First-principles data

Cu4CdHgSn2Te8 (Amm2) by SG4 -> energy of mixing from Cu2CdSnTe4 and Cu2HgSnTe4 in the I-42m structure -0.080 meV/atom